{"compound": "breaking of the Zr-O bond in a cluster model of ZrO2, Zr(OH)2F-OZr(OH)3, by HF with H3O⁺ participation in the aqueous phase", "system": "explicit solvation by 3 extra waters, 1 molar etchant in preassociated form, bond from metal to entering group formed first", "method": "LC-ωPBE-D3(BJ)/SMD//B3LYP-D4", "remark": "this method missed its lab check; includes the metal's uptake of water; the metal may hold too few waters; forms with a further bridge, which can be much lower, were left out", "Gibbs energy of the reactant complex relative to the separated reactants (25 °C) [kJ/mol]": -108.8, "Gibbs energy of the first transition state relative to the separated reactants (Zr-F forms, 25 °C) [kJ/mol]": -90.0, "Gibbs energy of the first intermediate relative to the separated reactants (with the bond whole and a new group other than water on the metal, 25 °C) [kJ/mol]": -163.3, "Gibbs energy of the second transition state relative to the separated reactants (2 H transfers, 25 °C) [kJ/mol]": -114.0, "Gibbs energy of the second intermediate relative to the separated reactants (with the bond whole and a new group other than water on the metal, 25 °C) [kJ/mol]": -176.3, "Gibbs energy of the third intermediate relative to the separated reactants (with the bond whole and a new group other than water on the metal, 25 °C) [kJ/mol]": -122.4}
{"compound": "the aqueous cleavage of the Ge-O bond of Ge(OH)3-OGe(OH)3 (a cluster model of GeO2) by NH3", "system": "3 further explicit waters, etchant at 1 mol/L, associative path", "method": "ωB97M-V/C-PCM//B3LYP-D4", "remark": "this method missed its lab check", "Gibbs energy of the reactant complex relative to the separated reactants (25 °C) [kJ/mol]": 9.1, "Gibbs energy of the first transition state relative to the separated reactants (Ge-N forms, 25 °C) [kJ/mol]": 24.1, "Gibbs energy of the first intermediate relative to the separated reactants (adduct, 25 °C) [kJ/mol]": -4.3, "Gibbs energy of the second transition state relative to the separated reactants (Ge-O forms, 25 °C) [kJ/mol]": 25.7, "Gibbs energy of the second intermediate relative to the separated reactants (adduct, 25 °C) [kJ/mol]": 14.6, "Gibbs energy of the third transition state relative to the separated reactants (2 H transfers, 25 °C) [kJ/mol]": 53.1}
{"compound": "the aqueous cleavage of the Ga-O bond of GaF2(H2O)-OGa(OH)2(H2O) (a cluster model of Ga2O3) by HF2⁻", "system": "3 further explicit waters, etchant at 1 mol/L, a path on which the metal first binds the new group", "method": "ωB97M-V/SMD//B3LYP-D4", "remark": "this method missed its lab check; includes the metal's uptake of water; the metal may hold too few waters; forms with a further bridge, which can be much lower, were left out", "Gibbs energy of the reactant complex relative to the separated reactants (25 °C) [kJ/mol]": -3.3, "Gibbs energy of the first transition state relative to the separated reactants (Ga-F forms and H transfer, 25 °C) [kJ/mol]": -0.1, "Gibbs energy of the first intermediate relative to the separated reactants (with the bond whole and a new group other than water on the metal, 25 °C) [kJ/mol]": -35.6, "Gibbs energy of the second transition state relative to the separated reactants (Ga-F forms, 25 °C) [kJ/mol]": -16.6, "Gibbs energy of the second intermediate relative to the separated reactants (with the bond whole and a new group other than water on the metal, 25 °C) [kJ/mol]": -59.2, "Gibbs energy of the third transition state relative to the separated reactants (Ga-O breaks, 25 °C) [kJ/mol]": -25.1}
{"compound": "aqueous cleavage of the Si-O bond of SiF-O at a corner of the cage Si4O6, whose other corners bear H (a cluster model of SiO2) by HF with H3O⁺", "system": "associative route in 1 M pre-associated etchant with 3 extra explicit solvent waters", "method": "ωB97M-V/C-PCM//B3LYP-D4", "remark": "this method missed its lab check", "Gibbs energy of the reactant complex relative to the separated reactants (25 °C) [kJ/mol]": 43.8, "Gibbs energy of the first transition state relative to the separated reactants (Si-F forms and H transfer, 25 °C) [kJ/mol]": 59.6, "Gibbs energy of the intermediate relative to the separated reactants (adduct, 25 °C) [kJ/mol]": 44.1, "Gibbs energy of the product complex relative to the separated reactants (25 °C) [kJ/mol]": -52.6}
{"compound": "Ge-H bond cleavage in GeH(SiH3)(OH)-H (SiGe cluster model) by aqueous HF2⁻", "system": "with 3 extra explicit water molecules and 1 M etchant, via an associative route", "method": "DLPNO-CCSD(T)/CBS//B3LYP-D4 plus ωB97M-V/SMD solvation", "remark": "this method missed its lab check", "Gibbs energy of the reactant complex relative to the separated reactants (25 °C) [kJ/mol]": 22.5, "Gibbs energy of the first transition state relative to the separated reactants (Ge-F forms and 2 H transfers, 25 °C) [kJ/mol]": 57.3, "Gibbs energy of the intermediate relative to the separated reactants (adduct, 25 °C) [kJ/mol]": 42.7, "Gibbs energy of the second transition state relative to the separated reactants (Ge-H breaks and H transfer, 25 °C) [kJ/mol]": 132.9, "Gibbs energy of the product complex relative to the separated reactants (25 °C) [kJ/mol]": 2.4}
{"compound": "oxidative attack of H2O2 on the In–As bond of the In(OH)2(H2O)–AsH2 cluster model of InAs in water", "system": "1 M etchant, +3 explicit H2O, multi-step oxidation", "method": "ωB97M-V/SMD//B3LYP-D4", "remark": "this method missed its lab check; includes the metal's uptake of water; the metal may hold too few waters", "Gibbs energy of the reactant complex relative to the separated reactants (25 °C) [kJ/mol]": -8.7, "Gibbs energy of the first intermediate relative to the separated reactants (with the bond whole and no new group other than water on the metal after the oxidant has split, 25 °C) [kJ/mol]": -243.7, "Gibbs energy of the second transition state relative to the separated reactants (2 H transfers, 25 °C) [kJ/mol]": -237.7, "Gibbs energy of the second intermediate relative to the separated reactants (with the bond whole and no new group other than water on the metal after the oxidant has split, 25 °C) [kJ/mol]": -264.8, "Gibbs energy of the third transition state relative to the separated reactants (In-As breaks, 25 °C) [kJ/mol]": -242.5, "Gibbs energy of the product complex relative to the separated reactants (25 °C) [kJ/mol]": -278.8}
{"compound": "Si–N bond cleavage by HF together with H3O⁺ in the silicon nitride cluster model Si(NH2)3-NHSi(OH)3 in aqueous solution", "system": "associative route in 1 M pre-associated etchant with 3 extra explicit solvent waters", "method": "ωB97M-V/C-PCM//B3LYP-D4", "remark": "this method missed its lab check", "Gibbs energy of the reactant complex relative to the separated reactants (25 °C) [kJ/mol]": -39.4, "Gibbs energy of the first transition state relative to the separated reactants (Si-F forms, 25 °C) [kJ/mol]": -30.3, "Gibbs energy of the first intermediate relative to the separated reactants (adduct, 25 °C) [kJ/mol]": -135.0, "Gibbs energy of the second transition state relative to the separated reactants (Si-O forms, 25 °C) [kJ/mol]": -86.2, "Gibbs energy of the second intermediate relative to the separated reactants (adduct, 25 °C) [kJ/mol]": -91.4, "Gibbs energy of the third intermediate relative to the separated reactants (adduct, 25 °C) [kJ/mol]": -96.1}
{"compound": "aqueous-phase Ga–O bond scission via O-attack of NH2OH on the Ga2O3 model cluster Ga(OH)2(H2O)-OGa(OH)2(H2O)", "system": "3 additional explicit water molecules, 1 M etchant, pathway in which the metal first binds the incoming group", "method": "ωB97M-V/SMD//B3LYP-D4", "remark": "this method missed its lab check; includes the metal's uptake of water; the metal may hold too few waters; forms with a further bridge, which can be much lower, were left out", "Gibbs energy of the reactant complex relative to the separated reactants (25 °C) [kJ/mol]": -11.4, "Gibbs energy of the first transition state relative to the separated reactants (Ga-O forms and H transfer, 25 °C) [kJ/mol]": 21.7, "Gibbs energy of the first intermediate relative to the separated reactants (with the bond whole and a new group other than water on the metal, 25 °C) [kJ/mol]": 8.4, "Gibbs energy of the second transition state relative to the separated reactants (2 H transfers, 25 °C) [kJ/mol]": 23.1, "Gibbs energy of the second intermediate relative to the separated reactants (with the bond whole and a new group other than water on the metal, 25 °C) [kJ/mol]": -15.3, "Gibbs energy of the third transition state relative to the separated reactants (Ga-O breaks, 25 °C) [kJ/mol]": 14.6}
{"compound": "aqueous Si(OH)3-OSiH3 + OH⁻ reaction (Si–O cleavage, SiO2 cluster model)", "system": "1 further explicit water, etchant at 1 mol/L, associative path", "method": "LC-ωPBE-D3(BJ)/SMD//B3LYP-D4", "remark": "this method missed its lab check; with so few waters the separated reactants lie too high, so the etchant seems too reactive", "Gibbs energy of the reactant complex relative to the separated reactants (25 °C) [kJ/mol]": -27.0, "Gibbs energy of the first transition state relative to the separated reactants (Si-O forms and H transfer, 25 °C) [kJ/mol]": 24.7, "Gibbs energy of the intermediate relative to the separated reactants (adduct, 25 °C) [kJ/mol]": -19.9, "Gibbs energy of the second transition state relative to the separated reactants (Si-O breaks, 25 °C) [kJ/mol]": 6.6, "Gibbs energy of the product complex relative to the separated reactants (25 °C) [kJ/mol]": -28.7}
{"compound": "the aqueous cleavage of the Ge-Sn bond of GeF3-SnH3 (a cluster model of GeSn) by HF", "system": "3 further explicit waters, etchant at 1 mol/L, associative path", "method": "ωB97M-V/C-PCM//B3LYP-D4", "remark": "this method missed its lab check", "Gibbs energy of the reactant complex relative to the separated reactants (25 °C) [kJ/mol]": 37.7, "Gibbs energy of the first intermediate relative to the separated reactants (adduct, 25 °C) [kJ/mol]": 28.0, "Gibbs energy of the second transition state relative to the separated reactants (Ge-F forms and H transfer, 25 °C) [kJ/mol]": 69.3, "Gibbs energy of the second intermediate relative to the separated reactants (adduct, 25 °C) [kJ/mol]": 57.7, "Gibbs energy of the third transition state relative to the separated reactants (Ge-Sn breaks, 25 °C) [kJ/mol]": 189.2, "Gibbs energy of the third intermediate relative to the separated reactants (with the bond broken and a new group on the center, 25 °C) [kJ/mol]": 181.1}
{"compound": "rupture of the Si–N bond of Si(NH2)3-NH2 (a molecular model of silicon nitride) by a water molecule aided by the H2PO4⁻ anion under aqueous conditions", "system": "with 3 extra explicit water molecules and 1 M etchant, via an associative route", "method": "ωB97M-V/SMD//B3LYP-D4", "remark": "this method missed its lab check", "Gibbs energy of the reactant complex relative to the separated reactants (25 °C) [kJ/mol]": 12.7, "Gibbs energy of the first transition state relative to the separated reactants (Si-O forms, 25 °C) [kJ/mol]": 27.8, "Gibbs energy of the first intermediate relative to the separated reactants (adduct, 25 °C) [kJ/mol]": -18.1, "Gibbs energy of the second transition state relative to the separated reactants (2 H transfers, 25 °C) [kJ/mol]": 1.1, "Gibbs energy of the second intermediate relative to the separated reactants (adduct, 25 °C) [kJ/mol]": -47.3, "Gibbs energy of the third transition state relative to the separated reactants (Si-O forms, 25 °C) [kJ/mol]": 22.3}
{"compound": "Si–N bond cleavage in Si(NHSiH3)2F-NHSiH3 (silicon nitride cluster model) via acid hydrolysis with aqueous H3O⁺", "system": "with 3 extra explicit water molecules and 1 M etchant, via an associative route", "method": "ωB97M-V/C-PCM//B3LYP-D4", "remark": "this method missed its lab check", "Gibbs energy of the reactant complex relative to the separated reactants (25 °C) [kJ/mol]": 40.6, "Gibbs energy of the first transition state relative to the separated reactants (Si-O forms, 25 °C) [kJ/mol]": 43.8, "Gibbs energy of the first intermediate relative to the separated reactants (adduct, 25 °C) [kJ/mol]": 23.9, "Gibbs energy of the second transition state relative to the separated reactants (H transfer, 25 °C) [kJ/mol]": 46.6, "Gibbs energy of the second intermediate relative to the separated reactants (adduct, 25 °C) [kJ/mol]": 32.7, "Gibbs energy of the third transition state relative to the separated reactants (H transfer, 25 °C) [kJ/mol]": 41.8}
{"compound": "the aqueous cleavage of the Si-Si bond of Si(SiH3)(OH)2-SiH3 (a cluster model of silicon) by HCl", "system": "3 further explicit waters, etchant at 1 mol/L, its parts already together, direct path with no adduct", "method": "PBE0-D3(BJ)/SMD//B3LYP-D4", "remark": "this method missed its lab check", "Gibbs energy of the reactant complex relative to the separated reactants (25 °C) [kJ/mol]": 4.5, "Gibbs energy of the transition state relative to the separated reactants (Si-Cl forms, Si-Si breaks and 3 H transfers, 25 °C) [kJ/mol]": 108.1, "Gibbs energy of the product complex relative to the separated reactants (25 °C) [kJ/mol]": -57.6}
{"compound": "oxidative attack of H2SO5 on the Si–Ge bond of the SiH2(GeH3)–GeH3 cluster model of SiGe in water", "system": "one-step oxidation by 1 molar preassociated etchant with 3 added explicit waters", "method": "PBE0-D3(BJ)/SMD//B3LYP-D4", "remark": "this method missed its lab check", "Gibbs energy of the reactant complex relative to the separated reactants (25 °C) [kJ/mol]": 30.9, "Gibbs energy of the transition state relative to the separated reactants (Si-O forms, Ge-O forms, Si-Ge breaks, O-O breaks and 2 H transfers, 25 °C) [kJ/mol]": 114.3, "Gibbs energy of the product complex relative to the separated reactants (25 °C) [kJ/mol]": -404.4}
{"compound": "aqueous cleavage of the Si-O bond of Si(OSi(OH)3)F2-OSi(OH)3 (a cluster model of SiO2) by OH⁻", "system": "with 3 extra explicit water molecules and 1 M etchant, via an associative route", "method": "ωB97M-V/SMD//B3LYP-D4", "remark": "this method missed its lab check", "Gibbs energy of the reactant complex relative to the separated reactants (25 °C) [kJ/mol]": -47.0, "Gibbs energy of the first transition state relative to the separated reactants (Si-O forms and H transfer, 25 °C) [kJ/mol]": -25.6, "Gibbs energy of the intermediate relative to the separated reactants (adduct, 25 °C) [kJ/mol]": -66.9, "Gibbs energy of the second transition state relative to the separated reactants (Si-O breaks, 25 °C) [kJ/mol]": -15.8, "Gibbs energy of the product complex relative to the separated reactants (25 °C) [kJ/mol]": -41.4}
{"compound": "HO2⁻ oxidation of the germanium–hydrogen bond of GeH(GeH3)2-H, a cluster representing germanium, in aqueous medium", "system": "no further explicit waters, etchant at 1 mol/L, one-step oxidation", "method": "LC-ωPBE-D3(BJ)/SMD//B3LYP-D4", "remark": "this method missed its lab check; with so few waters the separated reactants lie too high, so the etchant seems too reactive", "Gibbs energy of the reactant complex relative to the separated reactants (25 °C) [kJ/mol]": 25.3, "Gibbs energy of the transition state relative to the separated reactants (Ge-O forms, H-O forms, Ge-H breaks and O-O breaks, 25 °C) [kJ/mol]": 135.2, "Gibbs energy of the product complex relative to the separated reactants (25 °C) [kJ/mol]": -338.9}
{"compound": "aqueous cleavage of the Si-C bond of Si(OH)3-CH=CH2 (a cluster model of a low-k film, as made or after a plasma) by water", "system": "neat H₂O, direct path not via an adduct, 3 added explicit H₂O", "method": "DLPNO-CCSD(T)/CBS//B3LYP-D4 plus ωB97M-V/SMD solvation", "remark": "this method missed its lab check", "Gibbs energy of the reactant complex relative to the separated reactants (25 °C) [kJ/mol]": 17.1, "Gibbs energy of the transition state relative to the separated reactants (Si-O forms, Si-C breaks and 4 H transfers, 25 °C) [kJ/mol]": 178.8, "Gibbs energy of the product complex relative to the separated reactants (25 °C) [kJ/mol]": -76.2}
{"compound": "aqueous-phase Si–Si bond scission in the Si(SiH3)(OH)2-SiH3 cluster model of Si through acid hydrolysis by H3O⁺", "system": "3 extra explicit H2O, [etchant] = 1 M, direct route, no adduct", "method": "ωB97M-V/SMD//B3LYP-D4", "remark": "this method missed its lab check; probably too high, as the hydronium must stay beside the bond", "Gibbs energy of the reactant complex relative to the separated reactants (25 °C) [kJ/mol]": 31.6, "Gibbs energy of the transition state relative to the separated reactants (Si-O forms, Si-Si breaks and 3 H transfers, 25 °C) [kJ/mol]": 136.0, "Gibbs energy of the product complex relative to the separated reactants (25 °C) [kJ/mol]": -69.6}
{"compound": "aqueous-phase hydrolysis by H2O of the Si–N bond of the SiO_xN_y model cluster Si(NHSiH3)(OSiH3)(OH)-NHSiH3", "system": "extra explicit H2O: 3, medium: pure water, mechanism: associative", "method": "r2SCAN-D4/SMD//B3LYP-D4", "remark": "this method missed its lab check", "Gibbs energy of the reactant complex relative to the separated reactants (25 °C) [kJ/mol]": 12.9, "Gibbs energy of the first intermediate relative to the separated reactants (adduct, 25 °C) [kJ/mol]": 71.7, "Gibbs energy of the second intermediate relative to the separated reactants (adduct, 25 °C) [kJ/mol]": 21.6, "Gibbs energy of the product complex relative to the separated reactants (25 °C) [kJ/mol]": -20.8}
{"compound": "the aqueous cleavage of the W-O bond of WO2(OH)-OWO2OH (a cluster model of WO3) by HCl", "system": "3 further explicit waters, etchant at 1 mol/L, its parts already together, a path on which the metal first binds the new group", "method": "LC-ωPBE-D3(BJ)/SMD//B3LYP-D4", "remark": "this method missed its lab check; includes the metal's uptake of water; the metal may hold too few waters; forms with a further bridge, which can be much lower, were left out", "Gibbs energy of the reactant complex relative to the separated reactants (25 °C) [kJ/mol]": -23.7, "Gibbs energy of the first transition state relative to the separated reactants (W-Cl forms, 25 °C) [kJ/mol]": -19.0, "Gibbs energy of the first intermediate relative to the separated reactants (with the bond whole and a new group other than water on the metal, 25 °C) [kJ/mol]": -37.2, "Gibbs energy of the second transition state relative to the separated reactants (H transfer, 25 °C) [kJ/mol]": 1.1, "Gibbs energy of the second intermediate relative to the separated reactants (with the bond whole and a new group other than water on the metal, 25 °C) [kJ/mol]": -13.7, "Gibbs energy of the product complex relative to the separated reactants (25 °C) [kJ/mol]": 16.8}
{"compound": "the aqueous cleavage of the In-N bond of In(OH)2(H2O)-NH2 (a cluster model of InN) by acid hydrolysis with H3O⁺", "system": "3 further explicit waters, etchant at 1 mol/L, hydrolysis", "method": "ωB97M-V/SMD//B3LYP-D4", "remark": "this method missed its lab check; includes the metal's uptake of water; the metal may hold too few waters", "Gibbs energy of the reactant complex relative to the separated reactants (25 °C) [kJ/mol]": -40.3, "Gibbs energy of the transition state relative to the separated reactants (In-N breaks, 25 °C) [kJ/mol]": 7.1, "Gibbs energy of the product complex relative to the separated reactants (25 °C) [kJ/mol]": -25.1}
{"compound": "aqueous cleavage of the Si-Si bond of Si(OH)3-SiH2BH3⁻ (a cluster model of boron-doped silicon) by F⁻", "system": "with 3 extra explicit water molecules and 1 M etchant, via an associative route", "method": "r2SCAN-D4/SMD//B3LYP-D4", "remark": "this method missed its lab check; continuum solvation is poor at so high a charge", "Gibbs energy of the reactant complex relative to the separated reactants (25 °C) [kJ/mol]": 15.0, "Gibbs energy of the first transition state relative to the separated reactants (Si-F forms, 25 °C) [kJ/mol]": 59.2, "Gibbs energy of the intermediate relative to the separated reactants (adduct, 25 °C) [kJ/mol]": 50.0, "Gibbs energy of the second transition state relative to the separated reactants (Si-Si breaks and H transfer, 25 °C) [kJ/mol]": 105.6, "Gibbs energy of the product complex relative to the separated reactants (25 °C) [kJ/mol]": -85.0}
{"compound": "aqueous cleavage of the As-O bond of As(OH)2-OAs(OH)2 (a cluster model of the native oxide of a III-V compound of As) by HF", "system": "3 extra explicit H2O, [etchant] = 1 M, direct route, no adduct", "method": "LC-ωPBE-D3(BJ)/SMD//B3LYP-D4", "remark": "this method missed its lab check", "Gibbs energy of the reactant complex relative to the separated reactants (25 °C) [kJ/mol]": 20.1, "Gibbs energy of the transition state relative to the separated reactants (As-F forms, As-O breaks and 4 H transfers, 25 °C) [kJ/mol]": 74.2, "Gibbs energy of the product complex relative to the separated reactants (25 °C) [kJ/mol]": 11.6}
{"compound": "F⁻-mediated splitting of SiF3-OSiH3 (SiO2 model cluster) at its Si–O bond under aqueous conditions", "system": "with 3 extra explicit water molecules and 1 M etchant, via an associative route", "method": "ωB97M-V/SMD//B3LYP-D4", "remark": "this method missed its lab check", "Gibbs energy of the reactant complex relative to the separated reactants (25 °C) [kJ/mol]": 46.1, "Gibbs energy of the first intermediate relative to the separated reactants (adduct, 25 °C) [kJ/mol]": -30.8, "Gibbs energy of the second transition state relative to the separated reactants (Si-O forms, 25 °C) [kJ/mol]": -14.5, "Gibbs energy of the second intermediate relative to the separated reactants (adduct, 25 °C) [kJ/mol]": -30.3, "Gibbs energy of the third transition state relative to the separated reactants (3 H transfers, 25 °C) [kJ/mol]": 8.8, "Gibbs energy of the third intermediate relative to the separated reactants (adduct, 25 °C) [kJ/mol]": -8.0}
{"compound": "aqueous reaction SiF2NH(SiH2NH)2 (ring cluster model of silicon nitride) + OH⁻ with Si–N cleavage at SiF2-NH", "system": "with 3 extra explicit water molecules and 1 M etchant, via an associative route", "method": "r2SCAN-D4/SMD//B3LYP-D4", "remark": "this method missed its lab check", "Gibbs energy of the reactant complex relative to the separated reactants (25 °C) [kJ/mol]": 23.4, "Gibbs energy of the first transition state relative to the separated reactants (Si-O forms, 25 °C) [kJ/mol]": 49.4, "Gibbs energy of the first intermediate relative to the separated reactants (adduct, 25 °C) [kJ/mol]": -25.6, "Gibbs energy of the second transition state relative to the separated reactants (H transfer, 25 °C) [kJ/mol]": 2.2, "Gibbs energy of the second intermediate relative to the separated reactants (adduct, 25 °C) [kJ/mol]": -0.1, "Gibbs energy of the product complex relative to the separated reactants (25 °C) [kJ/mol]": -78.8}
{"compound": "the aqueous cleavage of the Si-O bond of SiF3-OB(OH)3⁻ (a cluster model of borosilicate glass) by HF with H3O⁺", "system": "3 further explicit waters, etchant at 1 mol/L, its parts already together, associative path", "method": "ωB97M-V/C-PCM//B3LYP-D4", "remark": "this method missed its lab check", "Gibbs energy of the reactant complex relative to the separated reactants (25 °C) [kJ/mol]": -44.0, "Gibbs energy of the first transition state relative to the separated reactants (Si-F forms and H transfer, 25 °C) [kJ/mol]": -15.9, "Gibbs energy of the first intermediate relative to the separated reactants (adduct, 25 °C) [kJ/mol]": -56.7, "Gibbs energy of the second intermediate relative to the separated reactants (adduct, 25 °C) [kJ/mol]": -43.3, "Gibbs energy of the third transition state relative to the separated reactants (Si-O forms, 25 °C) [kJ/mol]": -30.9, "Gibbs energy of the third intermediate relative to the separated reactants (adduct, 25 °C) [kJ/mol]": -60.5}
{"compound": "aqueous cleavage of the Si-O bond of Si(OH)-O at a corner of the cage Si4O6, whose other corners bear H (a cluster model of SiO2) by water", "system": "extra explicit H2O: 3, medium: pure water, mechanism: associative", "method": "ωB97M-V/C-PCM//B3LYP-D4", "remark": "this method missed its lab check", "Gibbs energy of the reactant complex relative to the separated reactants (25 °C) [kJ/mol]": 16.1, "Gibbs energy of the first transition state relative to the separated reactants (Si-O forms, 25 °C) [kJ/mol]": 37.0, "Gibbs energy of the first intermediate relative to the separated reactants (adduct, 25 °C) [kJ/mol]": 32.6, "Gibbs energy of the second intermediate relative to the separated reactants (adduct, 25 °C) [kJ/mol]": 54.6, "Gibbs energy of the third transition state relative to the separated reactants (Si-O breaks and H transfer, 25 °C) [kJ/mol]": 72.0, "Gibbs energy of the product complex relative to the separated reactants (25 °C) [kJ/mol]": -55.6}
{"compound": "aqueous GaCl2(H2O)-SbH2 + OH⁻ reaction (Ga–Sb cleavage, GaSb cluster model)", "system": "3 more waters included explicitly, 1 mol dm⁻³ etchant, proceeds by hydrolysis", "method": "r2SCAN-D4/SMD//B3LYP-D4", "remark": "this method missed its lab check; includes the metal's uptake of water; the metal may hold too few waters", "Gibbs energy of the reactant complex relative to the separated reactants (25 °C) [kJ/mol]": -61.6, "Gibbs energy of the transition state relative to the separated reactants (Ga-O forms, Ga-Sb breaks and 2 H transfers, 25 °C) [kJ/mol]": 93.6, "Gibbs energy of the product complex relative to the separated reactants (25 °C) [kJ/mol]": -49.3}
{"compound": "the aqueous cleavage of the Si-N bond of Si(OH)3-NHSiH3 (a cluster model of silicon nitride) by HF with acetic acid", "system": "3 further explicit waters, etchant at 1 mol/L, its parts already together, associative path", "method": "LC-ωPBE-D3(BJ)/SMD//B3LYP-D4", "remark": "this method missed its lab check", "Gibbs energy of the reactant complex relative to the separated reactants (25 °C) [kJ/mol]": 25.3, "Gibbs energy of the first transition state relative to the separated reactants (Si-F forms, 25 °C) [kJ/mol]": 36.3, "Gibbs energy of the intermediate relative to the separated reactants (adduct, 25 °C) [kJ/mol]": -10.1, "Gibbs energy of the second transition state relative to the separated reactants (Si-N breaks, 25 °C) [kJ/mol]": 5.0, "Gibbs energy of the product complex relative to the separated reactants (25 °C) [kJ/mol]": -36.6}
{"compound": "the aqueous cleavage of the Ge-Sn bond of GeH2(OH)-SnH3 (a cluster model of GeSn) by OH⁻", "system": "3 further explicit waters, etchant at 1 mol/L, direct path with no adduct", "method": "r2SCAN-D4/SMD//B3LYP-D4", "remark": "this method missed its lab check", "Gibbs energy of the reactant complex relative to the separated reactants (25 °C) [kJ/mol]": 8.3, "Gibbs energy of the first transition state relative to the separated reactants (Ge-O forms, Ge-Sn breaks and H transfer, 25 °C) [kJ/mol]": 70.3, "Gibbs energy of the intermediate relative to the separated reactants (with the bond broken and a new group on the center, 25 °C) [kJ/mol]": 16.9, "Gibbs energy of the second transition state relative to the separated reactants (H transfer, 25 °C) [kJ/mol]": 58.6, "Gibbs energy of the product complex relative to the separated reactants (25 °C) [kJ/mol]": 17.6}
{"compound": "aqueous Ga(OH)2(H2O)-PH2 + OH⁻ reaction (Ga–P cleavage, GaP cluster model)", "system": "6 more waters included explicitly, 1 mol dm⁻³ etchant, proceeds by hydrolysis", "method": "LC-ωPBE-D3(BJ)/SMD//B3LYP-D4", "remark": "this method missed its lab check; includes the metal's uptake of water; the metal may hold too few waters", "Gibbs energy of the reactant complex relative to the separated reactants (25 °C) [kJ/mol]": -54.3, "Gibbs energy of the first transition state relative to the separated reactants (Ga-P breaks, 25 °C) [kJ/mol]": 30.5, "Gibbs energy of the intermediate relative to the separated reactants (with the bond broken and no new group other than water on the metal, 25 °C) [kJ/mol]": 20.5, "Gibbs energy of the product complex relative to the separated reactants (25 °C) [kJ/mol]": -62.6}
{"compound": "aqueous Sn(OH)3-OSn(OH)3 + OH⁻ reaction (Sn–O cleavage, SnO2 cluster model)", "system": "6 more waters included explicitly, 1 mol dm⁻³ etchant, proceeds by hydrolysis", "method": "ωB97M-V/C-PCM//B3LYP-D4", "remark": "this method missed its lab check; includes the metal's uptake of water; the metal may hold too few waters; forms with a further bridge, which can be much lower, were left out", "Gibbs energy of the reactant complex relative to the separated reactants (25 °C) [kJ/mol]": -180.5, "Gibbs energy of the product complex relative to the separated reactants (25 °C) [kJ/mol]": -139.2}